Neutral interstitial Mg in Mg$_{3}$MnN$_{3}$ (space group P$\bar{3}$) (supercell size: 42 atoms) was studied in GGA-PBEsol, where its cell spin magnetic moment equals 0.000 Bohr magnetons and its largest atomic spin magnetic moment equals 1.642 Bohr magnetons.

Bi replacing Ge in Na$_{2}$BeGeSe$_{4}$ (space group I$\bar{4}$) (1 out of 4) was studied in GGA-PBEsol, where its substitutional energy equals 1.3 eV.

N replacing O (site 1 of 3) in Cd$_{2}$Mn$_{3}$O$_{8}$ (space group C2/m) (1 out of 16) was studied in GGA-PBEsol (remark: not the ground state), where its cell spin magnetic moment equals 17 Bohr magnetons and its largest atomic spin magnetic moment equals 2.550 Bohr magnetons.

a (010)-oriented Ba$_{2}$RuO$_{2}$Se$_{2}$ surface (space group C2/m) (film 10.0 angstroms in thickness) was studied in HSE, where its net magnetization equals 0.3 Bohr magnetons per atom.

P replacing Se in BaAg$_{2}$SnS$_{3}$Se (space group P1) (1 out of 4) was studied in r²SCAN, where its calculated largest gap near E$_{F}$ equals 0.703 eV and its calculated gap between the highest occupied and lowest unoccupied levels equals 0.000 eV.

Neutral interstitial Mg in Mg$_{2}$Cd$_{3}$ZnSe$_{6}$ (space group Cm) (36-atom supercell, referenced to the pure elements) was studied in r²SCAN, where its energy of formation equals 0.9 eV.

Within GGA-PBEsol, Cu replacing Ni in Hf$_{4}$NiSi (space group P4/mcc) (1 out of 4) is found to have a density of states within about 0.4 eV of the Fermi energy of 0.950 states/eV per atom.

The (110) surface of Mn2AlSi (space group P4/mmm) (4.1 Å film) was studied in HSE, where its WF equals 4.4 eV.

a (010)-oriented ordered In$_{0.25}$Al$_{0.75}$P$_{0.75}$As$_{0.25}$ surface (space group Cm) (film 4.0 angstroms in thickness) was studied in GGA-PBEsol, where its calculated lowest direct band-gap energy E$_{dir}$ equals 2.151 eV.

a (100)-oriented V$_{7}$Rh surface (space group I4/mmm) (film 6.3 angstroms in thickness) was studied in SevenNet-0 (machine-learned potential), where its surface energy per unit area equals 2.6 J m⁻².

Within GGA-PBEsol, BaB$_{2}$VO$_{6}$ (space group R$\bar{3}$) is found to have a density of states within about 0.4 eV of the Fermi energy of 0.299 states/eV per atom, a spin polarisation near the Fermi level of 98.48 % and a largest atomic spin magnetic moment of 0.863 Bohr magnetons.

Within r2SCAN+rVV10, a neutral In vacancy in In2GaAl3Sb6 (space group Pmm2) (48-atom cell, from the pure elements) (remark: doubtful) is found to have an energy of formation of 2.5 eV.

A neutral Pt-on-Al antisite defect (site 2 of 2) in TaPt$_{12}$Al$_{3}$ (space group P4/mmm) (supercell size: 32 atoms) was studied in r2SCAN+SOC, where its density of states within about 0.4 eV of the Fermi energy equals 0.557 states/eV per atom.

A sheet of TiTe$_{2}$ (space group P6$_{3}$mc) (3L) was studied in r2SCAN+D3(BJ), where its mean nearest-neighbor separation equals 2.763 angstrom, its vertical height h between the lowest and highest atoms equals 17.02 angstrom and its mean interlayer distance equals 6.795 angstrom.

a (110)-oriented Cs$_{3}$CoH$_{6}$ surface (space group Fm$\bar{3}$m) (film 12.4 angstroms in thickness) was studied in MS-B86bl (remark: doubtful: it includes the strain energy of another functional's geometry), where its surface energy per unit area equals 0.2 J m⁻².

Within mBEEF, Sc substituting for Al in Fe3Al (space group Fm-3m) (1 in 8) is found to have a density of states within about 0.4 eV of the Fermi energy of 0.767 states/eV per atom, a spin polarisation near the Fermi level of -52.11 %, a cell spin magnetic moment of 59.23 Bohr magnetons and a largest atomic spin magnetic moment of 2.611 Bohr magnetons.